Computed values

## Sr7Sn2Bi2 (R-3m), temperature: 900, bands: hse06, doping: 19
Boltzmann transport at a constant relaxation time (r²SCAN's bands fitted to HSE06's, with spin-orbit coupling) results
CRTA Seebeck coefficient α at 900 K for 10¹⁹ cm⁻³ electron doping: -494 uV/K
conductivity effective mass m*_c for 10¹⁹ cm⁻³ n-type doping at 900 K: 1.32 m_e
N_v*K* (n-type, 10¹⁹ cm⁻³, 900 K): 1.4
n-type PF_max (900 K, τ = 10 fs): 27.0 μW/(cm K²)
maximum n-type power factor along the best axis at 900 K (τ = 10 fs): 36.9 μW/(cm K²)
n-type power factor anisotropy at 900 K (best-axis peak over worst-axis value at the same doping): 4.9

## rhombohedral ordered SnTe0.25Se1.75 (R3m, rhombohedral), temperature: 900, bands: hse06, doping: 19
Boltzmann transport at a constant relaxation time (r²SCAN's bands fitted to HSE06's, with spin-orbit coupling) results
CRTA Seebeck coefficient α at 900 K for 10¹⁹ cm⁻³ electron doping: -288 uV/K
conductivity effective mass m*_c for 10¹⁹ cm⁻³ n-type doping at 900 K: 0.40 m_e
N_v*K* (n-type, 10¹⁹ cm⁻³, 900 K): 2.1
n-type PF_max (900 K, τ = 10 fs): 33.6 μW/(cm K²)
maximum n-type power factor along the best axis at 900 K (τ = 10 fs): 34.8 μW/(cm K²)
n-type power factor anisotropy at 900 K (best-axis peak over worst-axis value at the same doping): 1.1